DFT results

Calculations on the mercury zinc selenide Hg2Zn5Se7 in I-4m2, no. 119 with HSE12s+SOC yield a calculated smallest direct gap of 1.157 eV and a harmonic mean of the directional hole effective masses of 0.294 mₑ.

With GW (G0W0@r2SCAN), we obtain for the cesium indium bismuth bromide Cs2InBiBr6 in Fm-3m, no. 225 (+2% (001) biaxial strain) a calculated smallest direct gap of 2.161 eV.

With HSE06, we obtain for CaMgSi2P4 in I-4 a calculated smallest direct gap of 2.018 eV and a harmonic mean of the directional hole effective masses of 0.463 mₑ.

Calculations on the strontium lithium fluoride SrLi6F8 in R-3, no. 148 with HSEsol yield a calculated smallest direct gap of 9.662 eV.

With GLLB-SC, we obtain for SiNH6F in R3m, no. 160 (under 1 GPa) a calculated smallest direct gap of 9.166 eV.

Calculations on CsRbNaAs in P63mc (at 4 GPa) with HSE06 yield a calculated smallest direct gap of 1.239 eV.

Calculations on the lanthanum aluminum titanium oxide LaAlTiO5 in C2/c, no. 15 (+3% equibiaxial strain in (001), other strain components zero) with r2SCAN yield a calculated smallest direct gap of 4.021 eV.

Calculations on S in C2/c, no. 15 with LDA yield a calculated smallest direct gap of 1.050 eV.

Calculations on SbAlO3 in R3m, no. 160 with HSE06 yield a calculated smallest direct gap of 4.311 eV, a harmonic mean of the directional hole effective masses of 1.254 mₑ and a median energy of optical transitions of 8.733 eV.

Calculations on the yttrium scandium indium oxide Y3ScIn4O12 in Pm, no. 6 with r2SCANh yield a calculated smallest direct gap of 4.256 eV.

Calculations on Li3Cu3P2S8 in P1, no. 1 with HSE06 yield a calculated smallest direct gap of 3.143 eV.

With DD-r2SCANH, we obtain for the tin oxide SnO2 in Pbca, no. 61 a calculated smallest direct gap of 3.968 eV. Measurements on SnO2 (P42/mnm) find a band gap of 3.7 eV (n-type).